formula & symmetry & method & cell volume per atom [Å³ per atom] \\
\hline
tetragonal NbO$_5$Ta & I4mm, no. 107 & DFT (PBEsol) & 19 \\